Simulation summary

1. CuNiZn2Ge in P2/m: PBEsol calculated VBM–CBM gap 0.00 eV